Crystal, Space group, Method, max. long-lived d moment (PM state) [Bohr magnetons], Largest equal-time local magnetic moment of any d shell [Bohr magnetons], Mass enhancement factor
Ta2Nb, P4/nmm, PBEsol+DMFT, 0.127, 1.739, 1.040
PdCo8, I4/mmm, PBEsol+DMFT, 0.996, 1.690, 2.689
La3CuNi, Cmcm, PBEsol+DMFT, 0.113, 1.035, 1.092
HfTi2AlB, P4/mmm, PBEsol+DMFT, 0.151, 1.595, 1.155